{"compound": "zircon-type ZrSiO4", "system": "P–Y complex (P_Si–Y_Zr), charge 0, C2v symmetry, local vibrational mode: the only one", "method": "HSE06 at r2SCAN's lattice", "remark": "its lab check passed, but had no case like this; may lie within the host's longitudinal optical band", "harmonic vibrational frequency [cm^-1]": 1138}
{"compound": "hydroxylated α-cristobalite SiO2(101) (single silanols, 4.9 OH/nm²)", "system": "band of the bend of OH bonded to Si (mixed with the Si-O stretch of OH bonded to Si; 2 modes per cell) at the reacting site after the step O-H* + Si(nPr)Cl3 → O-SiCl3* + C3H8, cell area 1.6 nm²", "method": "DFT-PBEsol", "remark": "such values missed their lab check in r2SCAN+rVV10; the product may have lower forms", "intensity-weighted mean harmonic frequency [cm^-1]": 866}
{"compound": "Lu-doped polar orthorhombic Hf0.5Zr0.5O2 (Pca2₁) with Lu on 6.25% of cation sites and charge-compensating vacancies on 1.56% of O sites", "system": "Hf15Zr15Lu2O63 SQS (one configuration), (111) film strained biaxially by -2%, collective polarization reversal with role reversal of polar and spacer layers", "method": "DFT-PBEsol", "remark": "not checked against measurements", "polarization switching barrier [meV per formula unit]": 44.0, "energy difference between the reversed and initial states at fixed dopant positions [meV per formula unit]": 18.1, "c-axis spontaneous polarization, half the polarization change on switching [μC/cm²]": 53.9}
{"compound": "Mo–Br bond scission of MoBr* to Mo* + Br* over Mo(111)", "method": "harmonic transition-state theory on optB88-vdW//rev-vdW-DF2", "remark": "the same calculation in rev-vdW-DF2 missed its lab check on barriers; only an estimate, as no saddle converged", "log10 of the forward rate coefficient in s⁻¹ at 200 °C": 9.3, "log10 of the forward rate coefficient in s⁻¹ at 300 °C": 9.9, "log10 of the forward rate coefficient in s⁻¹ at 400 °C": 10.3, "common logarithm of the rate constant of the back reaction in s⁻¹ per site, at 300 °C and unit coverages": 9.8}
{"compound": "extra O atom at an interstitial site near the amorphous Al2O3/amorphous InGa3Zn2O8 interface", "system": "0.8 Å inward from interface 1 in amorphous InGa3Zn2O8, bonded to 1 O + 1 Zn at q = +1 and to 1 Al + 1 Ga + 1 Zn at q = -2", "method": "DFT (r2SCAN)", "remark": "one site in one model; a metastable level in HSE06; the glass itself may hold the carrier; includes a wider rearrangement of the stack; the defect moves or rebonds away from this site; its depth differs with its charge; the same calculation in HSE06 missed its lab check", "(0/-1) charge transition level above the a-InGa3Zn2O8 VBM [eV]": 1.60}
{"compound": "clean θ-TaN(0001) slab terminated in Ta", "system": "ordered monolayer of the thiol C8H18S (R-SH → RS* + ½ H2, R = octyl), grafting density 3.84 molecules/nm², 2 per simulation cell", "method": "BEEF-vdW on rev-vdW-DF2 geometries", "remark": "not checked against measurements; the uncoated surface has a lower, rebuilt form", "per-molecule reaction energy ΔEr (from the uncoated surface and gaseous reactant, ΔEr < 0 favorable) [eV]": -2.94}
{"compound": "zinc-blende CdTe", "space_group": "F-43m, cubic", "system": "Co atom occupying a Cd lattice site, most favourable atomic arrangement for each defect charge", "method": "hybrid DFT (HSE06)", "remark": "not checked against measurements", "formation energy change ΔE_form of the defect in charge state 0 for a -1.5% hydrostatic change in cell volume [meV]": -60, "formation energy change ΔE_form of the defect in charge state 0 for a +1.5% hydrostatic change in cell volume [meV]": 57, "change in defect formation energy at -2% biaxial strain in the (001) plane for charge state 0 [meV]": -55, "change in defect formation energy at +2% biaxial strain in the (001) plane for charge state 0 [meV]": 55, "ΔEf (q = 0) at -1% strain under uniaxial stress along [110] [meV]": -14, "ΔEf (q = 0) at +1% strain under uniaxial stress along [110] [meV]": 14}
{"compound": "isolated Rh adatom at the B-type step (triangular microfacet) on Al(111)", "method": "r2SCAN+rVV10", "remark": "this method missed its lab check on metal adatoms; one such structure, met by chance", "adsorption energy from the free atom, once it has entered or rearranged the surface [eV]": -7.347}
{"compound": "α-Al2O3", "space_group": "R-3c, rhombohedral", "system": "Si–H complex (Si_Al–H_i), μ_tot(q = 0) = 0 μB, μ_tot(q = -1) = 1 μB", "method": "HISS", "remark": "such barriers missed their lab check, and real ones can be far lower", "electron capture barrier from Marcus theory (initial charge state 0) [eV]": 0.01}
{"compound": "the reaction NiCp2(g) + 25/2 O2(g) → Ni(s) + 10 CO2(g) + 5 H2O(g)", "method": "optB88-vdW//rev-vdW-DF2", "remark": "this method missed its lab check, putting depositions too far uphill", "reaction energy (electronic) [eV]": -53.77, "reaction Gibbs energy at 200 °C with all gaseous species at partial pressures of 1 bar [eV]": -54.02, "reaction Gibbs energy at 300 °C with all gaseous species at partial pressures of 1 bar [eV]": -54.16, "reaction Gibbs energy at 400 °C with all gaseous species at partial pressures of 1 bar [eV]": -54.30}
{"compound": "regular Si-O bond near the SiO2/4H-SiC(11-20) interface", "system": "0.2 Å into the 4H-SiC from interface 1, total charge 0, reaction: Si-O + H2O → Si-OH + H-O", "method": "r2SCAN+rVV10", "remark": "one path at one site in one model; may include a change elsewhere in the stack; the products have a lower arrangement; not checked against measurements", "activation energy of the reverse reaction [eV]": 1.45, "ΔE = E_final − E_initial [eV]": 2.01}
{"compound": "thermal ALD of iridium from (ethylcyclopentadienyl)(1,5-cyclooctadiene)iridium and H2O on Ir(100)", "system": "doses: 10 Pa for 2 s then 100 Pa for 10 s, with 5 s purges, cod: 1,5-cyclooctadiene", "method": "a mean-field microkinetic model on rev-vdW-DF2 (worse than guessing on published processes)", "remark": "this model missed its lab check; the model has no sink for the precursor's carbon, so any that stays limits growth; no growth of Ir, with solid C favoured; that may be false, as this functional puts deposition too far uphill", "net Ir GPC at 100 °C [atoms/nm²]": 0.00, "net Ir GPC at 200 °C [atoms/nm²]": 0.00}
{"compound": "a bilayer of SnSSe (S-Sn-Se from the bottom) on HfSe2 in AbC BcA stacking", "system": "sites lettered from the bottom, anions in capitals, strained to a common lattice", "method": "r2SCAN+rVV10", "remark": "not checked against measurements", "vacuum-aligned VBM at Γ (upper-side vacuum) [eV]": -5.668, "share of the VBM partial charge density in layer 1 from the bottom [%]": 100, "share of the VBM partial charge density in layer 2 from the bottom [%]": 0.00, "CBM at M vs. vacuum (top surface) [eV]": -5.129, "proportion of the conduction-band-edge state localised in layer 1 from the bottom [%]": 8, "proportion of the conduction-band-edge state localised in layer 2 from the bottom [%]": 92}
{"compound": "interstitial O near the interface of HfO2/SiO2 on Si(110)", "system": "3.3 Å into the Si from interface 1, the upper (110) face of Si against SiO2, bonded to 2 Si at charge 0", "method": "TASK", "remark": "one site in one model; shallow levels aren't counted", "single stable charge state over the full range of EF in the Si gap [e]": 0.00}
{"compound": "CHCOH adsorbed on Al/Cu-terminated η2-CuAl (001) (b < c < a axis convention)", "method": "rev-vdW-DF2", "remark": "this method missed its lab check", "adsorption energy E_ads (negative = bound) [eV]": -2.61, "ΔE_form with CH4, H2O and H2 gases as the energy reference [eV]": 2.89}
{"compound": "o-HfO2", "space_group": "Pca21, orthorhombic", "system": "Mg–H complex (Mg_Hf–H_i), charge 0, spin 1/2, about C1 symmetry, nucleus: O with 3 Hf at 2.02 to 2.21 Å, 2.6 Å from the atom with the most spin", "method": "hybrid DFT (HSE06)", "remark": "this charge is never the stable one; the electron may be partly the host's own", "¹⁷O Fermi contact term [MHz]": -12.9, "anisotropic ¹⁷O hyperfine coupling constant b (A∥ = a + 2b) [MHz]": -11.5, "¹⁷O quadrupolar coupling constant CQ [MHz]": 1.93, "electric field gradient asymmetry parameter": 0.58, "Voronoi spin population of the atom [electrons]": 0.064, "Ns↑ − Ns↓ in the atom's PAW sphere [electrons]": 0.002}
{"compound": "parallel bilayer of Bi2Te3 in AbCaB CaBcA stacking", "system": "stacking listed bottom to top, anions in uppercase", "method": "r2SCAN+rVV10", "distance from the top atomic plane of the lower layer to the bottom atomic plane of the upper layer [angstrom]": 2.987, "ω_shear (rigid layers) [cm^-1]": 12.2, "wavenumber of the rigid-layer breathing mode [cm^-1]": 16.1}
{"compound": "diamond-cubic Ge", "space_group": "Fd-3m, cubic", "system": "Cr on a lattice site, 1×10^20 uncharged defects per cm³, each with 2 unpaired electrons", "method": "HSE06 (partly with r2SCAN force constants) + T-matrix and Boltzmann transport", "remark": "the same calculation in r2SCAN missed its lab check; leaves out scattering by the defect's spin or reorientation; from a small supercell, whose images affect the defect strongly", "κ_lat(200 K) [W/mK]": 53.0, "κ_lat(400 K) [W/mK]": 30.4, "κ_lat(600 K) [W/mK]": 21.6}
{"compound": "rutile TiO2 supercell (16 formula units) with 1 Nd and 1 Ta substituting for Ti atoms", "system": "Cm symmetry, lowest in energy of the configurations tested, zero-stress cell, axes as in ideal rutile (a ≤ b), single domain at constant strain and 0 K", "method": "DFT (LDA)", "remark": "the same calculation in r2SCAN+rVV10 missed its lab check; the rutile cell is partly reconstructed; the rutile cell can't hold a distortion that may lower it; the cell is polar, so this may be a frozen ferroelectric's response; undoped rutile TiO2 comes out much too soft", "minimum eigenvalue of the total (electronic + ionic) dielectric tensor": 151, "middle eigenvalue of the static dielectric tensor": 310, "maximum principal static relative permittivity": 369}
{"compound": "C atom replacing Si at the coincident-lattice interface between tetragonal MoSi2(110) and the (0001) face of Ti", "system": "one impurity atom per 0.71 nm², near-coincidence match of 4:9 surface cells, in-plane rotation 0.1°, misfit accommodated by straining the titanium 2.8% and 2.5%", "method": "DFT-PBEsol", "remark": "not checked against measurements; an idealized interface, with no sites tried inside the Ti; a lower structure may exist; a lower, rearranged form isn't counted; the solute relaxes over 1 Å off that site", "impurity segregation energy at the most favourable site with respect to a substitutional lattice site in bulk MoSi2 (negative = exothermic) [eV]": -2.03}
{"compound": "substrate-free ZrO2 film 6 cation layers thick, cut parallel to the (101) plane of the tetragonal P42/nmc crystal", "system": "indexed on a 3.6 × 3.6 × 5.2 Å cell, with 2 H2O taken up on each face, doped with 1 La for Zr and 1 interstitial H per 45 Å² cell, dopants in the outermost cation layer", "method": "r2SCAN on r2SCAN+rVV10 geometries", "remark": "not checked against measurements; includes a lasting rearrangement of the host", "solution energy relative to hexagonal La2O3, H2O and monoclinic ZrO2 [eV per La]": -1.514}
{"compound": "monoclinic (P21/c) HfO2 with Al on 3.12% of the cation sites, Y on 3.12% of the cation sites and compensating vacancies on 1.56% of the O sites", "system": "stress-free, one quasi-random Hf30AlYO63 cell", "method": "HSE06 on r2SCAN+rVV10 geometries", "remark": "not checked against measurements", "calculated electronic band gap (counting any defect levels) [eV]": 5.55}
{"compound": "SiCl(ads) on (Co,Si)-terminated CoSi(100) (Si precoverage = 13.7 atoms/nm²)", "system": "surface cell area 1.17 nm²", "method": "optB88-vdW//rev-vdW-DF2", "remark": "the same calculation in rev-vdW-DF2 missed its lab check on clean surfaces; the surface itself rearranges", "ΔE_form with SiH4, HCl and H2 gases as the energy reference [eV]": -1.28, "change in adsorption energy relative to the clean surface (positive = weaker binding) [eV]": 0.12}
{"compound": "MoP", "space_group": "P-6m2, hexagonal", "system": "chromium impurity atoms dissolved, chemical potentials bounded by the elemental phases or spontaneous vacancy formation, competing compounds not considered", "method": "DFT (r2SCAN)", "remark": "this method missed its lab check", "activation energy for Mo-vacancy-mediated diffusion at equilibrium under Mo-rich conditions, referenced to the most stable site [eV]": 6.18, "Q (V_Mo mechanism, equilibrium, P-rich, from the most stable site) [eV]": 4.77}